First-principles data

formula  space group  case  functional  remark  result
surface reaction SiH2Cl2* → SiHCl2* + H* on nickel-terminated δ-Ni2Si(100) (axes b < a < c) precovered with 13.4 silicon atoms/nm²  -  periodic surface cell of 1.05 square nanometres  optB88-vdW//rev-vdW-DF2  the same calculation in rev-vdW-DF2 missed its lab check on clean surfaces' barriers; the surface itself rearranges  energy barrier for the surface reaction from the adsorbed initial state 0.69 eV; reverse barrier referenced to the products adsorbed separately 1.92 eV; transition-state level on the energy profile, with the gas-phase reactant as zero 0.18 eV
GaAs  F-43m  Ti on Ga's site at the As core of the 90° Shockley partial, Burgers vector 1/6⟨112⟩, line along ⟨110⟩, glide plane (111), core structure: glide set, with the double-period reconstruction, one defect per 16.0 Å of line  r²SCAN  -  d_NN(Ti), bulk, q = 0 2.51 Å; Löwdin charge of Ti in the bulk, charge state 0 0.92 e; Hirshfeld magnetic moment of Ti in the bulk in charge state 0 0.88 Bohr magnetons; bulk defect relaxation volume (q = 0) 5.9 Å3
ZnS(110) (B3 structure) with a partially dissociated H2S layer (1:1 with surface Zn, one-third present as SH + H)  -  gain peak (mostly the S-H stretch of weakly hydrogen-bonded SH2 bonded to Zn; the higher in wavenumber of 2 such) in the infrared difference spectrum (after less before, reacting groups only, field normal to the surface, 20 cm-1 line width) of the step S-H* + MoO2Cl2 → S-MoO2Cl* + HCl, slab model with a cell area of 1.2 nm²  r2SCAN+rVV10  the product may have lower forms  harmonic vibrational wavenumber ν̃ 2486 1/cm
polar Pca2₁ phase of ZrO2 with 3.12 cat.% Be and compensating vacancies on 1.56% of O sites  -  ε = -2% (biaxial), (001) film, Zr31BeO63 SQS supercell, uniform P reversal, spacer and polar layers trading places  r²SCAN  the same calculation in r2SCAN+rVV10 missed its lab check; real films switch at far lower fields  intrinsic coercive field from the maximum slope of the switching path, forward 7.1 MV/cm; theoretical intrinsic coercivity from the steepest slope of the polarization-reversal path, backward 8.1 MV/cm
the reactant complex of the gas-phase abstraction Si(CH3)3(N(CH3)2) + O → Si(CH3)3(N(CH2)(CH3)) + OH  -  triplet  ωB97M-V//ωB97X-D3(BJ)  not checked against measurements  H(298 K) − ΣH(free reactants, 298 K) -33.4 kJ/mol
Mg3CdTe4  #215  Ir_Mg, ordered alloy  HSE  spin-orbit coupling matters here, and is left out; less sure for a partly filled d or f shell; the host's gap may be too narrow  transition level ε(1+/0) measured from the VBM 0.72 eV; transition level ε(1+/0) measured down from the CBM 2.03 eV; transition level ε(0/1−) measured from the VBM 2.02 eV; transition level ε(0/1−) measured down from the CBM 0.73 eV
Ru(0001), with a full layer of H in fcc hollows  -  Si atom (in a molecule with no bond to the surface; bonded to N and 3 C) of intact adsorbed SiMe3(NEt2), coverage 0.99 per nm²  r2SCAN ΔSCF on r2SCAN+rVV10 geometries  not checked against measurements; at best metastable, as a reacted form is lower  initial-state part of the Si 2p3/2 shift (relative to Si bonded to N and 3 C in gaseous SiMe3(NEt2), after adding the adsorbate-free surface's work function) 0.55 eV
the product complex of the gas-phase protolysis PtH3F3 + H2 → PtH4F2 + HF  -  triplet  r2SCAN-D4//ωB97X-D3(BJ)  not checked against measurements; a species has a lower, rearranged form; strong spin-orbit coupling is left out  H(298 K) − ΣH(free reactants, 298 K) -111.2 kJ/mol
ZrB2  #191  Cr_i  PBEsol on r2SCAN geometries  not checked against measurements; may not be converged with the cell's size; it pushes an atom of B off its site  Cr defect formation energy (reference: elemental bulk Cr) 9.56 eV
Ta(NtBu)(NEt2)3 adsorbed on bare rutile TiO2(110)  -  coverage 0.65 per nm², reacted: split into TaC12H29N3 (on O) and C4H10N (on Ti), 1 Ta-N bond opened  ωB97M-V//r2SCAN+rVV10  not checked against measurements; depends on the slab's thickness; other products may be lower  reactive adsorption energy from the gas (negative if exothermic) -3.02 eV
amorphous In-Ga-Zn oxide (In:Ga:Zn = 3:2:1)  -  O atom (bonded to 3 Ga; 3.52 Å from the defect) at an O vacancy holding two H (charge +2; as one H on metal and a hydroxyl; the missing O was bonded to 1 In, 1 Ga and 1 Zn; nearest metals Zn at 1.9 Å, Ga at 1.9 Å, In at 2.3 Å, Ga at 3.3 Å and In at 3.7 Å)  r²SCAN  such values missed their lab check; a learned potential made the glass  C_Q (e²qQ/h) of ¹⁷O 5.85 MHz; quadrupolar asymmetry parameter η_Q 0.46
Al4Sb3As  P-43m  interstitial Ni, an ordered alloy  r2SCAN+rVV10  a lower state may be missing  unpaired electron count at charge +2 2; unpaired electron count at charge +1 1; unpaired electron count at charge 0 0.0; Ni local moment for q = +2 (PAW sphere) 1.09 Bohr magnetons; Ni local moment for q = +1 (PAW sphere) 0.75 Bohr magnetons